compound & case & method & remark & result \\
\hline
P on Si's site with added H near the interface of HfO2 on Si(001) & 0.4 Å into the Si from interface 1, the upper (001) face of Si against HfO2 & DFT-r2SCAN & one site in one model; includes a wider rearrangement of the stack; not checked against measurements & energy change on passivation, with atoms exchanged with H$_{2}$ molecules and the Fermi level at the centre of the silicon band gap (negative if energy is released) 0.11 eV \\
nitrogen dangling bond with two Ga neighbours and one Al neighbour plus an added H atom, near the interface of Si$_{3}$N$_{4}$ grown on the polar faces of Al$_{0.25}$Ga$_{0.75}$N & in the Al$_{0.25}$Ga$_{0.75}$N, 1.1 Å away from interface 2 with Si$_{3}$N$_{4}$, nitrogen face (000$\bar{1}$) & DFT-HSE06 & one site in one model; a lower structure may be missing; not checked against measurements & energy of reaction for passivation, with the atomic chemical potential fixed by H$_{2}$ molecules and E$_{F}$ at the centre of the Al$_{0.25}$Ga$_{0.75}$N band gap (negative if energy is released) -2.33 eV \\
a Si vacancy with added 4 H near the interface of HfO2/SiO2 on Si0.75Ge0.25(001) strained to Si & 3.1 Å into the Si0.75Ge0.25 from interface 1, the upper (001) face of Si0.75Ge0.25 against SiO2 & HISS & one site in one model; a nearby site is lower; a lower state of another sort isn't counted; not checked against measurements & energy of reaction for passivation, with the atomic chemical potential fixed by H$_{2}$ molecules and E$_{F}$ at the centre of the Si$_{0.75}$Ge$_{0.25}$ band gap (negative if energy is released) -3.97 eV \\
oxygen vacancy with incorporated hydrogen near the interface between amorphous La$_{2}$O$_{3}$ and the amorphous SiO$_{2}$ beneath it & a-La$_{2}$O$_{3}$ side of interface 1, d = 6.1 Å & DFT-HSE06 & one site in one model; a nearby site is lower; a lower state of another sort isn't counted; a lower structure may be missing; the passivant doesn't stay bonded at the defect; its depth differs with its charge; not checked against measurements & reaction energy of passivation with H$_{2}$ as the atomic reservoir, E$_{F}$ at midgap of amorphous La$_{2}$O$_{3}$ (negative if exothermic) -1.33 eV \\
regular As–As bond with an extra H near the interface of As-terminated In$_{0.5}$Ga$_{0.5}$As(001) capped by Al$_{2}$O$_{3}$ & 1.2 Å from interface 2 on the In$_{0.5}$Ga$_{0.5}$As side, bottom As-terminated In$_{0.5}$Ga$_{0.5}$As(001) surface in contact with Al$_{2}$O$_{3}$ & HISS & one site in one model; a lower state of another sort isn't counted; the passivant doesn't stay bonded at the defect; not checked against measurements & energy of reaction for passivation, with the atomic chemical potential fixed by H$_{2}$ molecules and E$_{F}$ at the centre of the In$_{0.5}$Ga$_{0.5}$As band gap (negative if energy is released) -0.52 eV \\
Si vacancy with added 4 H near the interface of HfO2/SiO2 on Si(001) & 3.0 Å deep in Si, interface 1, top SiO$_{2}$/Si(001) interface & DFT-HSE06 & one site in one model; a nearby site is lower; a lower state of another sort isn't counted; not checked against measurements & energy change on passivation, with atoms exchanged with H$_{2}$ molecules and the Fermi level at the centre of the silicon band gap (negative if energy is released) -3.32 eV \\
N substituting for O, with H added, near the a-Al$_{2}$O$_{3}$/a-InGaZnO$_{4}$ interface & a-InGaZnO$_{4}$ side of interface 2, d = 2.7 Å & HISS & one site in one model; the defect moves or rebonds away from this site; an unsure charge correction; the passivant doesn't stay bonded at the defect; a nearby site is lower; a lower state of another sort isn't counted; includes a wider rearrangement of the stack; not checked against measurements & reaction energy of passivation with H$_{2}$ as the atomic reservoir, E$_{F}$ at midgap of amorphous InGaZnO$_{4}$ (negative if exothermic) -1.36 eV \\
an N vacancy with added H near the interface of pseudomorphic Al0.25Ga0.75N on GaN(0001) & 1.6 Å into the Al0.25Ga0.75N from interface 2, the N face, (000-1), of GaN against Al0.25Ga0.75N & DFT-r2SCAN & one site in one model; the passivant doesn't stay bonded at the defect; not checked against measurements & energy of reaction for passivation, with the atomic chemical potential fixed by H$_{2}$ molecules and E$_{F}$ at the centre of the GaN band gap (negative if energy is released) 0.18 eV \\
oxygen vacancy with incorporated hydrogen near the interface between amorphous Al$_{2}$O$_{3}$ and the amorphous InGaZn$_{4}$O$_{7}$ beneath it & a-Al$_{2}$O$_{3}$ side of interface 2, d = 0.4 Å & DFT-HSE06 & one site in one model; the defect moves or rebonds away from this site; a lower state of another sort isn't counted; an unsure charge correction; a lower structure may be missing; the passivant doesn't stay bonded at the defect; includes a wider rearrangement of the stack; not checked against measurements & reaction energy of passivation with H$_{2}$ as the atomic reservoir, E$_{F}$ at midgap of amorphous InGaZn$_{4}$O$_{7}$ (negative if exothermic) -1.33 eV \\
(C_O + H) near the a-SiO$_{2}$/a-InGaZnO$_{4}$ interface (model 2) & a-InGaZnO$_{4}$ side of interface 1, d = 6.6 Å & HISS & one site in one model; includes a wider rearrangement of the stack; an unsure charge correction; the passivant doesn't stay bonded at the defect; its depth differs with its charge; not checked against measurements & reaction energy of passivation with H$_{2}$ as the atomic reservoir, E$_{F}$ at midgap of amorphous InGaZnO$_{4}$ (negative if exothermic) -1.94 eV \\
a Si dangling bond (backed by two Si and one Ge) with added H near the interface of nitrided SiO2 on Si0.75Ge0.25(110) strained to Si & 0.7 Å into the Si0.75Ge0.25 from interface 1 & DFT-HSE06 & one site in one model; a lower structure may be missing; this method missed its lab check & energy of reaction for passivation, with the atomic chemical potential fixed by H$_{2}$ molecules and E$_{F}$ at the centre of the Si$_{0.75}$Ge$_{0.25}$ band gap (negative if energy is released) -1.16 eV \\
O on N's site with added H near the interface of Si3N4 on the polar faces of GaN & in the GaN, 3.9 Å away from interface 1 with Si$_{3}$N$_{4}$, gallium face (0001) & DFT-HSE06 & one site in one model; not checked against measurements & energy of reaction for passivation, with the atomic chemical potential fixed by H$_{2}$ molecules and E$_{F}$ at the centre of the GaN band gap (negative if energy is released) 1.03 eV \\
La on Si's site with added H near the interface of nitrided SiO2 on the polar faces of 4H-SiC & 2.9 Å into 4H-SiC from interface 1, Si face (0001) of 4H-SiC against nitrided SiO$_{2}$ & HISS & one site in one model; not checked against measurements & passivation energy (negative if exothermic) relative to molecular H$_{2}$, for E$_{F}$ at the 4H-SiC mid-gap 0.64 eV \\
C_Si with additional H near the SiO$_{2}$/Si(001) interface of model 3 & at a depth of 3.6 Å in the Si from interface 1 & DFT-HSE06 & one site in one model; not checked against measurements & energy change on passivation, with atoms exchanged with H$_{2}$ molecules and the Fermi level at the centre of the silicon band gap (negative if energy is released) 0.16 eV \\
O vacancy with added H near the Al$_{2}$O$_{3}$/Al$_{0.25}$Ga$_{0.75}$N(0001) interface & 0.8 Å into amorphous Al$_{2}$O$_{3}$ from interface 1 (Ga face, (0001), of Al$_{0.25}$Ga$_{0.75}$N) & DFT-r2SCAN & one site in one model; a nearby site is lower; a lower state of another sort isn't counted; a lower structure may be missing; not checked against measurements & energy of reaction for passivation, with the atomic chemical potential fixed by H$_{2}$ molecules and E$_{F}$ at the centre of the Al$_{0.25}$Ga$_{0.75}$N band gap (negative if energy is released) -0.89 eV \\
Si vacancy with added 3 H near the interface of pseudomorphic Si0.5Ge0.5 on Si(001) & at a depth of 3.4 Å in the Si from interface 1 & DFT-HSE06 & one site in one model; not checked against measurements & energy of reaction for passivation, with the atomic chemical potential fixed by H$_{2}$ molecules and E$_{F}$ at the centre of the Si$_{0.5}$Ge$_{0.5}$ band gap (negative if energy is released) -2.05 eV \\